[HSE] Cs2PbF2Cl2 [I4/mmm], (100) surface, 12.2 Å thick film: theoretical energy gap = 4.59 eV
[HISS] CaPtGa [P-6m2], (11-20) surface, 10.7 Å thick film: theoretical energy gap = 0.00 eV
[HSE12] Hf3Pd2NiGaAl2, (010)-oriented film, ~12 Å slab cut parallel to {10-10} of the hexagonal parent structure, with Cu occupying the outermost Pd sites: theoretical energy gap = 0.00 eV
[PBEsol+DMFT] NiCu [Pnma], (100) surface, 3.5 Å thick film: theoretical energy gap = 0.00 eV
[HSE12] LaYBC2 [I4mm], (100) surface, 5.6 Å film: theoretical energy gap = 0.00 eV
[HSE] V4Cr3 [Cm]: theoretical energy gap = 0.00 eV
[r²SCAN] Nb4W2Co8CuAg [Fmmm]: theoretical energy gap = 0.00 eV
[PBEsol+DMFT] MgVN2 [R-3m], (10-10) surface, 5.0 Å film: theoretical energy gap = 0.00 eV
[HSEsol] InAl3P3Sb [R3m], (11-20) surface, 8.1 Å thick film: theoretical energy gap = 1.57 eV
[r²SCAN+SOC] Li2MgIn [Fm-3m], (110) surface, 7.0 Å thick film: theoretical energy gap = 0.00 eV
[HSE] Hf2CSb [R-3m], (11-20) surface, 6.8 Å film: theoretical energy gap = 0.00 eV
[HISS] YRh4Ge2 [P42/mnm], (001) surface, 3.8 Å film: theoretical energy gap = 0.00 eV